| Formula | Theory | Remark | Substitution energy of W for Al relative to bulk W and bulk Al [eV] | Energy of segregation from the corresponding site 4.7 Å deep to this site (negative if favorable) [eV] |
|---|---|---|---|---|
| W in place of one Al atom in the top plane of the Al(111) surface | BEEF-vdW on rescaled rev-vdW-DF2 geometries | the same calculation in rev-vdW-DF2 missed its lab check on pure metals | 0.43 | 0.85 |